Computed values

Calculations on the aqueous cleavage of the Si-O bond of Si(OH)3-OSiH3 (a cluster model of SiO2) by H2O2 (keeping its O-O bond) (3 further explicit waters, etchant at 1 mol/L, associative path) with B3LYP-D4/C-PCM (remark: this method missed its lab check) yield a ΔG at 25 °C from the lower to the upper of the two points defining the ωB97M-V barrier of 98.4 kJ mol⁻¹. Calculations on polar orthorhombic (Pca21) HfO2 with Si on 6.25% of the cation sites and uncompensated vacancies on 3.12% of the O sites (stress-free, one quasi-random Hf30Si2O62 cell, uniform polarization reversal through the tetragonal structure) with r²SCAN (remark: the same calculation in r2SCAN+rVV10 missed its lab check; the tetragonal structure is distorted; real films switch at far lower fields) yield an intrinsic E$_c$ from the steepest slope of the path (forward) of 14.6 MV/cm and a backward-switching intrinsic E$_c$, from the steepest gradient of the energy–polarization path of 8.5 MV/cm.